First-principles data

Formula, Space group, System, Theory, Remark, Result
F on O's site in amorphous In-Ga-Zn oxide (In:Ga:Zn = 2:1:1), -, "at an O site originally bonded to Zn at 1.91 Å, Zn at 1.95 Å, In at 2.13 Å, In at 2.14 Å, Fermi level at the conduction band minimum, against ½F2 and ½O2", HISS, a learned potential made the glass; not checked against measurements; one site in one model; may include the glass's own relaxation; includes a lasting rearrangement of the glass, formation energy (charge -1) 0.48 eV
clean Co(0001), -, "reaction MoCl5 → MoCl4* + Cl* at a full inhibitor layer of 3-hexyne (bound by hexyne → C6H9* + ½ H2; 3.4 per nm²), 1.47 nm² cell", optB88-vdW//r2SCAN+rVV10, "not checked against measurements; a product has no bond to the surface, and might desorb", reaction energy (from the separated reactants to the adsorbed products) -1.64 eV
β-Si3N4(0001) slab carrying 6.0 OH and 6.0 NH surface groups per nm², -, "reaction RuCpEt(CO)2 → Ru(C5H5)Et(CO)* + CO (RuCpEt(CO)2 = dicarbonyl(cyclopentadienyl)(ethyl)ruthenium), 1.50 nm² cell", HSE06-D3(BJ)//r2SCAN+rVV10, not checked against measurements; the slab has a lower form, reaction energy (from the separated reactants to the adsorbed products) 0.91 eV; reaction energy (from the separated reactants to the separated products) 1.01 eV; desorption energy of the gaseous product 0.10 eV
hydroxylated (0001) surface of hexagonal La2O3 with 10.0 OH groups per nm², -, surface O atom (bonded to 6 La; 3.2 Å below the surface's top heavy atom; one of 2 alike), r2SCAN+rVV10, "one of several forms of this termination; the surface is metastable, as it has a lower form", shortest bond length O-La 2.44 Å; longest bond length O-La 2.93 Å
Mo, Im-3m, substitutional Be on the Mo site at the maximum of the generalized stacking fault energy (GSFE) curve for 1/2[1-11] slip on the (110) plane, RPBE on r2SCAN geometries, not checked against measurements, "segregation energy (on the site nearest the fault plane, negative if bound) -0.501 eV"
CHOH(a) → HCO(a) + H(a) on the Si-terminated (110) face of Mo3Si, -, -, harmonic transition-state theory on rev-vdW-DF2, this method missed its lab check on barriers, "log10 of the forward rate constant in s⁻¹ (200 °C) 8.0; log10 of the forward rate constant in s⁻¹ (300 °C) 8.9; log10 of the forward rate constant in s⁻¹ (400 °C) 9.6; log10 of the backward rate constant in s⁻¹ (300 °C, per site at unit coverages) 7.3"
oxidative addition reaction PtCl2(CO) + H2O → PtH(OH)Cl2(CO) in the gas phase, -, -, transition-state theory with Eckart tunneling on PBE0-D3(BJ)//ωB97X-D3(BJ), the same calculation in ωB97M-V missed its lab check on rates; may be far slower at low pressure; the pair may be trapped as a complex, "log10 of the rate constant in cm³ molecule⁻¹ s⁻¹ (100 °C, high-pressure limit) -25.4; log10 of the rate constant in cm³ molecule⁻¹ s⁻¹ (200 °C, high-pressure limit) -22.9; log10 of the rate constant in cm³ molecule⁻¹ s⁻¹ (300 °C, high-pressure limit) -21.2; log10 of the rate constant in cm³ molecule⁻¹ s⁻¹ (400 °C, high-pressure limit) -19.9"
third transition state in the aqueous cleavage of the Sn-O bond of Sn(CH3)(OH)2-OSn(OH)2CH3 (a cluster model of a tin-oxo resist) by HF, -, "3 further explicit waters, etchant at 1 mol/L, a path on which the metal first binds the new group; at this point: 3 H transfers", ωB97M-V/SMD//B3LYP-D4, -, Sn-O Wiberg bond order (bond to the leaving group) 0.33; intrinsic atomic orbital charge on the central Sn 1.88 e; intrinsic atomic orbital charge on the leaving O -0.84 e
reaction cyclo[C(CH2CH3)CH2CH2CH2CH]* → cyclo[C(CH2CH3)CH2CH2CHCH]* + H* on Ni/Si-terminated NiSi(010) (axes b < a < c), -, -, rev-vdW-DF2, not checked against measurements, reaction energy (each species adsorbed separately) 0.30 eV
amorphous In-Zn oxide (In:Zn = 2:1), -, "O atom (bonded to 4 In; 3.07 Å from the defect) at an O vacancy (charge +2; the missing O was bonded to 4 In; nearest metals In at 2.0 Å, In at 2.1 Å, In at 2.3 Å, In at 2.6 Å and In at 3.4 Å)", LAK on r2SCAN geometries, such values missed their lab check; a learned potential made the glass, quadrupole coupling C_Q of ¹⁷O -2.20 MHz
3C-SiC, F-43m, "Hf on C's site, charge +2, Hf relaxed off the site, like an interstitial beside a vacancy, no free-carrier scattering, 1e20 defects/cm³", HSE06 (partly with r2SCAN force constants) + T-matrix and Boltzmann transport, "the same calculation in r2SCAN missed its lab check on dopants that give free carriers; the defect's scattering is probably a little low; may not be converged in the phonon mesh; from a small supercell, whose images affect the defect strongly", reduction of the lattice thermal conductivity at 300 K 78 %; added thermal resistivity at 300 K 6.6 m K/kW
gas-phase reaction Hf(N(CH3)2)3Cp → Hf(CH3NCH2)(N(CH3)2)Cp + HN(CH3)2, -, -, r2SCAN-D4//PBE0-D3(BJ), not checked against measurements, reaction enthalpy at 298 K 219.5 kJ/mol
gas-phase reaction Al(O)H⁻ → AlO + H⁻, -, -, ωB97M-V//ωB97X-D3(BJ), not checked against measurements, dissociation energy at 0 K 3.26 eV
O interstitial in a TiN(111)/monoclinic HfO2(001)/TiN(111) stack, -, "3.5 Å inside the electrode from interface 1, 6.3×10¹³ per cm²", PBEsol, one site in one model; the defect moves or rebonds away from this site; only metastable here; the oxide holds a little charge at the Fermi level; only its sign was checked against measurements, shift of the electron barrier (positive if the effective work function rises) 0.01 eV
AlCl3 adsorbed on Al-terminated θ-CuAl2(001), -, -, detailed balance with unit sticking on optB88-vdW//rev-vdW-DF2, the same calculation in rev-vdW-DF2 missed its lab check on binding energies, log10 of the desorption rate constant in s⁻¹ (200 °C) -3.4; log10 of the desorption rate constant in s⁻¹ (300 °C) -0.1; log10 of the desorption rate constant in s⁻¹ (400 °C) 2.3
"OH-terminated α-cristobalite SiO2(101), 4.9 single SiOH/nm²", -, "reaction O-SiMe3* + AlCl3 → O-AlCl2* + SiMe3Cl (inhibitor's displacement; following O-H* + SiMe3(NMe2) → O-SiMe3* + HNMe2; the grafted Si is bonded to one O of the surface), 1.63 nm² cell", HSE06-D3(BJ)//r2SCAN+rVV10, not checked against measurements; other bonds change too, "reaction energy (from the separated reactants to the separated products) -0.79 eV; reaction energy (from the separated reactants to the adsorbed products, before desorption) -1.50 eV; desorption energy of the gaseous product 0.71 eV"
acid dissociation [MoO2(C4H5O6)(OH)(H2O)] ⇌ [MoO2(C4H4O6)(OH)(H2O)]⁻ + H⁺ in water, -, "ligand, in any protonation state: L-tartrate", ωB97M-V/C-PCM//B3LYP-D4 with no outer waters and a literature proton hydration energy, the same calculation in ωB97M-V/SMD missed its lab check, pKa at 25 °C -4.9
gas-phase ion-pair formation e⁻ + NMe2Pr → (CH3)2NCH2CH2⁺ (rearranged) + CH3⁻ + e⁻, -, "parent molecule: N,N-dimethylpropylamine", r2SCAN-D4//ωB97X-D3(BJ), not checked against measurements, thermochemical threshold energy at 0 K 8.32 eV
In-doped wurtzite AlN with In on 16.7% of cation sites, -, "stress-free, one quasi-random Al40In8N48 cell, single domain", r2SCAN+rVV10, not checked against measurements, "piezoelectric constant e33 1.37 C/m²; piezoelectric constant e31 -0.60 C/m²; piezoelectric constant e15 -0.36 C/m²; piezoelectric constant e31,f of a clamped film -1.00 C/m²"
Si3Ge (space group P-4m2) in which As replaces 2.08% of the Si atoms (7.5×10²⁰ cm⁻³), -, "ordered alloy, periodic array of neutral dopants, site beside 2 Si and 2 Ge, at the undoped r2SCAN lattice, site symmetry mm2, no spin-orbit coupling", TASK on r2SCAN geometries, "not checked against measurements; another form is close in energy, and other methods may prefer it", shift of the valence band edge on doping (aligned at the host's cores) -0.058 eV; spectral weight kept by the valence band edge 99 %; share of the valence band edge on As 1.6 %; shift of the conduction band edge on doping (aligned at the host's cores) -0.060 eV; spectral weight kept by the conduction band edge 99 %; share of the conduction band edge on As 2.0 %
am-InGaZnO4, -, "O atom (neighbours Ga at 1.88 Å (which has 4 O), Zn at 1.97 Å (4 O), In at 2.06 Å (4 O); 2.78 Å from the defect) at an O vacancy (charge +2; the missing O was bonded to 3 In and 1 Ga; nearest metals Ga at 2.1 Å, In at 2.3 Å, In at 2.4 Å, In at 2.5 Å and Zn at 3.1 Å)", HSE06 ΔSCF on r2SCAN geometries, "not checked against measurements; a learned potential made the glass; includes a lasting rearrangement of the glass; without the cell's charged background, about 0.2 eV higher per unit of positive charge", core-level O 1s binding-energy shift (relative to its element's mean in the defect-free film) 0.42 eV
a-TiO2 (4.1 OH/nm²), -, "reaction O-H* + HfCp2Cl2 → O-Hf(C5H5)2Cl* + HCl (HfCp2Cl2 = dichlorobis(cyclopentadienyl)hafnium), 1.46 nm² cell", r2SCAN+rVV10, this method missed its lab check on barriers; a lower path may exist; one patch of a glass that a learned potential made; the saddle covers only part of the step, activation barrier (from the adsorbed state) 0.68 eV; transition-state energy (relative to the separated reactants) -0.74 eV
Al-terminated CsCl-type NiAl(100) with an ordered adlayer of one O atom per primitive surface cell, -, primitive surface cell, r2SCAN, the layer's order was imposed, mean Al-O bond length between added atoms and the substrate 1.77 Å
gaseous InCl2(NMe2), -, name: dichloro(dimethylamido)indium, binary-encounter-Bethe (BEB) theory on Hartree-Fock orbitals with an ωB97M-V threshold, not checked against measurements, "electron-impact ionization rate coefficient (Maxwellian electrons, kT = 2 eV) 4.3e-16 m³/s; electron-impact ionization rate coefficient (Maxwellian electrons, kT = 3 eV) 3.3e-15 m³/s; electron-impact ionization rate coefficient (Maxwellian electrons, kT = 5 eV) 2.2e-14 m³/s; electron-impact ionization rate coefficient (Maxwellian electrons, kT = 10 eV) 1.1e-13 m³/s"
gas-phase reaction Ta(NtBu)I3 → Ta(NtBu)I2 + I, -, -, a collision-limit estimate on PBE0-D3(BJ), not checked against measurements, log10 of an upper bound on the high-pressure rate constant in s⁻¹ (200 °C) -18.7; log10 of an upper bound on the high-pressure rate constant in s⁻¹ (300 °C) -12.3; log10 of an upper bound on the high-pressure rate constant in s⁻¹ (400 °C) -7.8
wurtzite AlN, P63mc, "Fe on Al's site, charge +1, 4 unpaired electrons, no free-carrier scattering, 1e20 defects/cm³, averaged over directions", r2SCAN + T-matrix and Boltzmann transport, this method missed its lab check on dopants that give free carriers; leaves out scattering by the defect's spin or reorientation; sensitive to a small gap between the defect's levels, lattice thermal conductivity at 300 K (with only the defect's mass change) 229 W/(m K)
(42-63) twin boundary of MoP in its WC-type structure, -, -, PBEsol, not checked against measurements, grain boundary energy 1.957 J/m²
4-formula-unit SrTiO3 perovskite supercell with 1 Hf substituted for Ti, -, "(001) film at +1% biaxial strain, space group P1", r2SCAN+rVV10, not checked against measurements; for one orientation of the dopants, share of O in the valence band edge 0.97; share of Ti in the conduction band edge 0.88; share of O in the conduction band edge 0.10
Si(100)-(2×1):H with one H per dimer atom, -, "reaction Si-H* + SiH3(NSi2H6) → Si-NSi2H6* + SiH4, 1.18 nm² cell", ωB97M-V//r2SCAN+rVV10, not checked against measurements, reaction energy (from the separated reactants to the adsorbed products) -0.47 eV; reaction energy (from the separated reactants to the separated products) -0.26 eV; desorption energy of the gaseous product 0.21 eV
LuNiGe3, Cmmm, "r2SCAN structure, axes c < a < b", PBEsol, -, mean Fermi velocity 7.25 ×10⁵ m/s
wurtzite GaN with As on 2.08% of the anion sites, -, "stress-free, Ga48N47As cell", HSE06, not checked against measurements, electromechanical coupling kt² 1.4 %
"Cu(111)/Al3Ir(11-20) heterointerface (fcc Cu, P63/mmc Al3Ir)", -, "listed from the bottom up, matched at 21:2 surface cells, strained by up to 2.6%, close-packed rows parallel", r2SCAN, an idealized interface, interlayer spacing (between the lower Cu and the upper Al3Ir) 2.19 Å; shortest Cu-Al distance (between the lower Cu and the upper Al3Ir) 2.39 Å; shortest Cu-Ir distance (between the lower Cu and the upper Al3Ir) 2.59 Å